Computed values

Y2Pt3PdGa2 in P3m1 was studied in PET-OMAD-S (machine-learned potential), where its formation energy equals -1.0 eV per atom.
Within DFT-HSE06, Hf2ZrSnSe8 in C2/m (remark: doubtful: it includes the strain energy of another functional's geometry) is found to have a formation energy of -1.2 eV per atom.
Within optB88-vdW, ScAl5N6 in P3m1 (remark: doubtful: it includes the strain energy of another functional's geometry) is found to have a formation energy of -1.8 eV per atom.
KMg2BO3Br2 in R32 was studied in DFT-HSE06, where its formation energy equals -2.4 eV per atom.